With HSE06, we obtain for C5A3 (C5A3) a magnetic moment of 0.00 Bohr magnetons per atom. With PBEsol, we obtain for orthorhombic SnTi3 a shear elastic modulus of 45 GPa and an elastic modulus of 122 GPa. With Boltzmann equation in r2SCAN, with Li's mass set to 72.6, we obtain for LiGe3SbTe5 [R3m] (temperature: 300, mass of: Li, mass: 72.6) an orientation-averaged phonon thermal conductivity at room temperature from the Boltzmann transport equation using r²SCAN and a modified mass for one element of 0.65 W/m-K, a largest principal value of the r2SCAN BTE lattice thermal conductivity tensor at room temperature with the mass of one element artificially altered of 0.81 W/m-K, a lowest directional κ_L at room temperature (r2SCAN, phonon BTE, mass of one element altered) of 0.31 W/m-K, a κ_L,max/κ_L,min at room temperature (r²SCAN, BTE, mass of one element modified) of 2.65, a r2SCAN BTE isotope-pure κ_ph at room temperature, averaged over directions, with one element assigned a different mass of 0.65 W/m-K and a mean fractional linewidth ⟨Γ/ω⟩ at room temperature from the phonon BTE (r2SCAN, one element assigned a different mass) of 6.17 %. With r2SCAN, from the optical spectrum, we obtain for Sc6AsS5 [C2/m] an intraband plasma energy ħω_p of 5.30 eV. Calculations on Hf5Si4 [P41212] with r²SCAN yield a hyperbolic bandwidth of 0.00 eV, a C* value in CIELAB colour space of 1, a lightness index L* of 75, a red–green coordinate a* of -1, a CIELAB b* of 0.0 and a smallest principal plasma frequency ħω_p of 1.63 eV. Calculations on wolframite-type manganese(II) molybdate with r2SCAN+U yield a r2SCAN+U BTE phonon MFP at 50% thermal conductivity accumulation at room temperature of 11.5 nm, a four-phonon contribution to the total scattering rate of heat-carrying phonons at room temperature (BTE, r2SCAN+U) of 5.9 % and a Δκ_lat/κ_lat on full isotopic enrichment of every element (r2SCAN+U, 300 K) of 0.65 %. With r2SCAN+rVV10, we obtain for the (130) surface of Sr5In2Bi6 [Pbam] a surface energy γ of 0.58 J m⁻². With HSE06 with independent particles, at long wavelengths, we obtain for K3GaO3 [C2/m] a long-wavelength birefringence in the independent-particle approximation with HSE06 bands of 0.035 and an independent-particle refractive index n(λ → ∞) from the HSE06 band structure of 1.63. Calculations on P8Te3 [R-3m] with r2SCAN+D4 yield a bulk modulus B_0 of 32 GPa. With r²SCAN, we obtain for ScYSe3 [Cmcm] a mass density of 5.20 g/cc, an energy relative to competing phases of 23 meV atom⁻¹ and an E_coh per atom of 5.21 eV per atom. Calculations on TaYGe [P4/nmm] with r2SCAN+rVV10 yield a mass density of 9.07 g/cc, an energy relative to competing phases of 5 meV atom⁻¹, an E_coh per atom of 6.29 eV per atom and a total density of states (TDOS) at E_F of 0.30 per eV per atom. With r2SCAN with spin-orbit coupling, we obtain for PdK2C2 [P-3m1] a valence-band-edge spin splitting calculated with r²SCAN of 0.000 meV, a coefficient of the k-linear term in the valence-band-edge spin splitting calculated with r2SCAN of 0.00 eV Å, a Rashba character of the spin texture around the valence band maximum in r²SCAN of 0.00 %, a CB-edge spin splitting Δ_c from r2SCAN of 0.000 meV and a coefficient of the k-linear term in the conduction-band-edge spin splitting calculated with r2SCAN of 0.00 eV Å. Calculations on Pd2NiTe2 [Ibam] with r²SCAN yield a calculated bandgap energy of 0.00 eV. With r2SCAN+rVV10, we obtain for chalcopyrite BeSiAs2 [I-42d] an aa component of the lattice thermal conductivity tensor at room temperature (BTE with r2SCAN force constants) of 126.68 W/m-K, a κ_ph(300 K) parallel to b from the Peierls–Boltzmann equation at the r²SCAN level of 126.68 W/m-K, a c-axis lattice thermal conductivity at room temperature from the Boltzmann transport equation with r2SCAN of 129.45 W/m-K, a Λ at κ_cum/κ_L = 0.5 (r2SCAN phonon BTE, 300 K) of 392.7 nm, an isotope-pure κ_ph at room temperature, averaged over directions (BTE, r2SCAN) of 128.80 W/m-K and a τ_4ph⁻¹/τ_tot⁻¹ for heat-carrying modes (r2SCAN-BTE, T = 300 K) of 14.0 %. Calculations on In2Mg3S6 [R3] with PBEsol yield a mass density of 3.07 g/cc and an energy relative to competing phases of 76 meV atom⁻¹. Calculations on a (10-11)-oriented surface of Cd2Na [P6/mmm] with PBEsol yield a surface energy γ of 0.44 J m⁻². With r2SCANh, of the electrons alone, at long wavelengths, we obtain for orthorhombic calcium metatantalate a birefringence of 0.161 and a RI of 2.081. With HSE06, we obtain for MgZrO3 [R3c] a calculated bandgap energy of 6.45 eV. With r2SCAN+rVV10, we obtain for a (102)-oriented surface of MgAg2SiTe4 [I-4] a surface energy γ of 0.46 J m⁻². With r²SCAN, we obtain for a (010)-oriented surface of Ru2Y7Te2 [Imm2] a surface energy γ of 0.77 J m⁻². Calculations on a (100)-oriented surface of MgCu2SiSe2S2 [C2] with r2SCAN+rVV10 yield a surface energy γ of 0.52 J m⁻². With r2SCAN+rVV10, we obtain for Nd3NaTe4 [P63/mmc] a shear elastic modulus of 14 GPa and an elastic modulus of 39 GPa. Calculations on Cu2ZnSiTe3S [Cm] with r2SCAN+rVV10 yield a formation energy from the elements of -0.29 eV per atom. With r²SCAN, we obtain for MgMn2Sb2 [P-3m1] a shear elastic modulus of 20 GPa and an elastic modulus of 54 GPa.